Calculated properties

Compound	Case	Method	Remark	Result
Al(CH₃)₂Cl₂ on the Al/Ir-terminated (110) surface of IrAl	-	r2SCAN+rVV10//rev-vdW-DF2	the same calculation in rev-vdW-DF2 missed its lab check; some starts fell apart, so it may be short-lived	formation energy referenced to solid Al and gas-phase CH₄, HCl and H₂ -2.58 eV
V_O defect in the interface region of SiO₂ on Si(110)	4.7 Å from interface 2 on the amorphous SiO₂ side, bonded to 2 Si atoms, E_F at the valence-band top of Si, relative to molecular O₂	HISS	one site in one model; not checked against measurements	formation energy of the +2 charge state 7.09 eV; formation energy of the +1 charge state 7.84 eV; formation energy of the 0 charge state 5.50 eV
single Cl-for-O substitution in a low-density model of amorphous InGaZnO₄ at 5.24 g/cm³	mean over sites, Fermi level at the conduction band minimum, against ½Cl₂ and ½O₂	HSE06 (relaxed in HSE06)	a learned potential made the glass; not checked against measurements	energy required to form the defect in charge state +1 1.62 eV
interstitial O in amorphous Ga-Zn oxide (Ga:Zn = 1:1)	at a site where it rests at charge 0 as a peroxide ion, with O bonded to Ga at 1.94 Å, Zn at 2.05 Å, Zn at 2.06 Å, and O bonded to Zn at 1.95 Å, Zn at 2.33 Å, Zn at 2.41 Å, Fermi level at the conduction band minimum, against ½O2	r²SCAN	a learned potential made the glass; not checked against measurements, and a related check on crystals missed; a single hole may be bound too weakly; one site in one model	energy required to form the defect in charge state -1 -0.16 eV
Mo(321) with adsorbed SiN	-	r2SCAN+rVV10//rev-vdW-DF2	the same calculation in rev-vdW-DF2 missed its lab check	ΔE_form with NH₃, SiH₄ and H₂ gases as the energy reference -2.24 eV
O interstitial in amorphous In-Ga-O (In:Ga = 1:2)	at a site where it rests at charge 0 as a peroxide ion, with O bonded to Ga at 2.00 Å, In at 2.27 Å, and O bonded to Ga at 1.91 Å, Ga at 2.02 Å, Fermi level at the conduction band minimum, against ½O2	r²SCAN	a learned potential made the glass; not checked against measurements, and a related check on crystals missed; a single hole may be bound too weakly; one site in one model	energy required to form the defect in charge state -1 0.01 eV
Rh(111) with adsorbed CH₃N(C)CH	-	optB88-vdW//rev-vdW-DF2	the same calculation in rev-vdW-DF2 missed its lab check	ΔE_form with CH₄, NH₃ and H₂ gases as the energy reference 3.52 eV
TiHCl3 adsorbed on Al-terminated γ-TiAl(110)	-	optB88-vdW//rev-vdW-DF2	the same calculation in rev-vdW-DF2 missed its lab check	formation energy with Ti(s), HCl(g) and H₂(g) as reference states -6.24 eV
Cl on O's site in amorphous In-Ga-Zn oxide (In:Ga:Zn = 1:4:1)	at an O site originally bonded to Ga at 1.83 Å, Ga at 1.92 Å, Ga at 2.15 Å, Fermi level at the conduction band minimum, against ½Cl2 and ½O2	DD-PBE0	a learned potential made the glass; not checked against measurements; one site in one model	energy required to form the defect in charge state +1 2.79 eV
CN adsorbed on Ir(111) precovered with 7.8 CH per nm²	1.03 nm² cell	optB88-vdW//rev-vdW-DF2	the same calculation in rev-vdW-DF2 missed its lab check on clean surfaces	ΔE_form with CH₄, NH₃ and H₂ gases as the energy reference 2.18 eV; adsorption energy difference from the bare surface (positive if weaker) -0.17 eV
F on O's site in amorphous In-Ga-Zn oxide (In:Ga:Zn = 5:1:6)	at an O site originally bonded to Zn at 1.94 Å, Zn at 1.97 Å, Zn at 2.03 Å, In at 2.10 Å, Fermi level at the conduction band minimum, against ½F2 and ½O2	r²SCAN	a learned potential made the glass; not checked against measurements; one site in one model	energy required to form the defect in charge state +1 -1.73 eV
SiHCl₂ on the Si/Ti-terminated (0001) surface of Ti₅Si₃	-	RPBE//rev-vdW-DF2	the same calculation in rev-vdW-DF2 missed its lab check; the program warned about an electronic state; some starts fell apart, so it may be short-lived	ΔE_form with HCl, SiH₄ and H₂ gases as the energy reference -2.94 eV
one added water molecule (whole or as two hydroxyls) in amorphous In-Ga oxide (In:Ga = 3:1)	at a site beside a void where it rests at charge 0 as two hydroxyls, with O bonded to In at 2.08 Å, In at 2.18 Å, and O bonded to Ga at 2.02 Å, In at 2.11 Å, Fermi level at the conduction band minimum, against water vapour	HSE	a learned potential made the glass; not checked against measurements, and a related check on crystals missed; without dispersion; one site in one model	energy required to form the defect in charge state 0 -0.54 eV
N on O's site in amorphous In-Ga-Zn oxide (In:Ga:Zn = 2:2:1)	at an O site originally bonded to In at 2.04 Å, In at 2.06 Å, In at 2.07 Å, Fermi level at the conduction band minimum, against ½N2 and ½O2	DD-PBE0	a learned potential made the glass; not checked against measurements, and a related check on crystals missed; one site in one model	energy required to form the defect in charge state +1 6.32 eV; energy required to form the defect in charge state -1 3.37 eV
Al(CH₂CHCH₂)Cl on the Al/Ni-terminated (110) surface of NiAl	-	RPBE//rev-vdW-DF2	the same calculation in rev-vdW-DF2 missed its lab check	formation energy referenced to solid Al and gas-phase CH₄, HCl and H₂ 1.95 eV
AlH(CH3)2Cl adsorbed on Al/Rh-terminated RhAl(110)	-	r2SCAN+rVV10//rev-vdW-DF2	the same calculation in rev-vdW-DF2 missed its lab check; a bond is so stretched that an adsorbate may be little more than its pieces; some starts fell apart, so it may be short-lived	formation energy referenced to solid Al and gas-phase CH₄, HCl and H₂ -2.26 eV
oxygen vacancy near the a-HfO₂/a-InGaZnO₄ interface	2.0 Å deep in a-InGaZnO₄ from interface 2, bonded to 2 Ga, 1 In and 1 Zn, for E_F at the valence band edge of a-InGaZnO₄ and O₂ molecules as the reservoir	HSE	one site in one model; not checked against measurements	formation energy of the 0 charge state 4.13 eV
Ta(HF)(NH)F₂_ad on N-term. ε-TaN(101̄1)	-	r2SCAN+rVV10//rev-vdW-DF2	the same calculation in rev-vdW-DF2 missed its lab check; some starts fell apart, so it may be short-lived	formation energy referenced to solid Ta and gas-phase HF, NH₃ and H₂ -6.32 eV
Cl interstitial in 3:1:1 (In:Ga:Zn) amorphous In-Ga-Zn oxide	mean over sites, E_F = E_c, versus ½Cl₂	DD-PBE0	a learned potential made the glass; not checked against measurements	energy required to form the defect in charge state -1 -0.82 eV
N on O's site in amorphous In-Ga-Zn oxide (In:Ga:Zn = 2:1:3)	at an O site originally bonded to Ga at 1.78 Å, Zn at 1.88 Å, Zn at 1.97 Å, Fermi level at the conduction band minimum, against ½N2 and ½O2	DD-PBE0	a learned potential made the glass; not checked against measurements, and a related check on crystals missed; a single hole may be bound too weakly; one site in one model	energy required to form the defect in charge state 0 4.41 eV
CH₃CH(CH₃)NCHCNC(CH₃)CH₃/NiSi₂(111) (Si-terminated)	-	RPBE//rev-vdW-DF2	the same calculation in rev-vdW-DF2 missed its lab check	ΔE_form with CH₄, NH₃ and H₂ gases as the energy reference 10.19 eV
an interstitial O2 molecule in amorphous Ga-Zn oxide (Ga:Zn = 1:5)	at a site beside a void where it rests at charge 0 as a triplet O2 molecule, with O bonded to no metal, and O bonded to Zn at 2.47 Å, Fermi level at the conduction band minimum, against O2 gas	HSE	a learned potential made the glass; not checked against measurements, and a related check on crystals missed; without dispersion; one site in one model; includes a lasting rearrangement of the glass	energy required to form the defect in charge state -2 -0.85 eV
O interstitial in 1:3:6 (In:Ga:Zn) amorphous In-Ga-Zn oxide	at a site where it rests at charge 0 as a peroxide ion, with O bonded to Zn at 1.92 Å, Zn at 1.95 Å, Zn at 2.24 Å, and O bonded to Zn at 1.98 Å, Zn at 2.10 Å, Fermi level at the conduction band minimum, against ½O2	DD-PBE0	a learned potential made the glass; not checked against measurements, and a related check on crystals missed; a single hole may be bound too weakly; one site in one model; includes a lasting rearrangement of the glass	energy required to form the defect in charge state -1 0.15 eV
CHCCHCCH on the Al/Co-terminated (110) surface of CoAl	-	rev-vdW-DF2	this method missed its lab check	ΔE_f [CH₄(g)/H₂(g) reference] 5.28 eV
interstitially incorporated H₂ molecule in amorphous gallium-zinc oxide (Ga:Zn molar ratio of 5:1)	averaged over sites bordering voids, Fermi level at the bottom of the conduction band, H₂ gas as reference	HSE	a learned potential made the glass; not checked against measurements	defect formation energy (DFE) for q = 0, H₂ in molecular form 0.29 eV
Al(CH₃CH(CH₂)CH₃)3Br adsorbed on the Al-terminated Al₃Ta(110) surface	-	optB88-vdW//rev-vdW-DF2	the same calculation in rev-vdW-DF2 missed its lab check	formation energy referenced to solid Al and gas-phase HBr, CH₄ and H₂ 4.38 eV
N-for-O substitution in amorphous In-Zn oxide with 5 In to every 1 Zn	O site, originally CN = 3 with r(O–Zn) = 1.87, 1.91 Å and r(O–In) = 2.03 Å, E_C − E_F = 0, w.r.t. ½N₂ and ½O₂	HSE06 (relaxed in HSE06)	a learned potential made the glass; not checked against measurements, and a related check on crystals missed; one site in one model	energy required to form the defect in charge state +1 4.70 eV; energy required to form the defect in charge state 0 4.53 eV; energy required to form the defect in charge state -1 4.51 eV
O₂_i molecule in a-In-Ga-Zn-O at an In:Ga:Zn atomic ratio of 1:1:4	site beside a cavity, triplet O₂ when q = 0, no metal–O bond at either end, n-type limit with E_F at the CBM, vs. O₂ gas	HSE06 (relaxed in HSE06)	a learned potential made the glass; not checked against measurements, and a related check on crystals missed; without dispersion; one site in one model	energy required to form the defect in charge state 0 0.49 eV; energy required to form the defect in charge state -1 -0.33 eV; energy required to form the defect in charge state -2 -0.63 eV
CCCC/TaSi₂(101̄2) (Si-terminated)	-	optB88-vdW//rev-vdW-DF2	the same calculation in rev-vdW-DF2 missed its lab check	ΔE_f [CH₄(g)/H₂(g) reference] 5.57 eV
Co(CO) adsorbed on (100)-oriented, Co/Si-terminated CoSi after prior adsorption of 9.4 SiCl per nm²	simulation cell of 1.17 nm² in the surface plane	optB88-vdW//rev-vdW-DF2	the same calculation in rev-vdW-DF2 missed its lab check on clean surfaces; the layer rearranges into a higher form than its reference, and a lower one may exist	formation energy referenced to solid Co and gas-phase CH₄, H₂O and H₂ 1.47 eV; adsorption energy difference from the bare surface (positive if weaker) -0.14 eV
H2O/2OH defect from one additional water molecule in amorphous In-Ga-Zn-O (cation composition 1:2:1)	at a site beside a void where it rests at charge 0 as two hydroxyls, with O bonded to Ga at 2.06 Å, In at 2.19 Å, In at 2.39 Å, and O bonded to Ga at 1.90 Å, Zn at 2.20 Å, Zn at 2.32 Å, Fermi level at the conduction band minimum, against water vapour	HISS	a learned potential made the glass; not checked against measurements, and a related check on crystals missed; without dispersion; one site in one model; includes a lasting rearrangement of the glass	energy required to form the defect in charge state 0 -0.99 eV
SiHOC(CF₃)(CHC(CF₃)(O))/Ru(0001)	-	optB88-vdW//rev-vdW-DF2	the same calculation in rev-vdW-DF2 missed its lab check	formation energy relative to H₂O(g), CH₄(g), SiH₄(g), HF(g) and H₂(g) 5.93 eV